Computed values

r2SCAN meta-GGA predicts that NiRu$_2$Rh [P3m1] has a calculated band gap of 0.00 eV.

DFT (PBEsol) gives TaTiN$_2$ [P4/mmm] an average volume per atom of 9.9 Å^3/atom.

DFT (PBE) gives CoNi2TeO6 [R3] a highest spin moment of any atom of 2.485 μB.

revPBE gives B2 ZrRu [Pm-3m] (remark: without LO-TO splitting) a highest Γ-point phonon frequency of 185 cm^-1.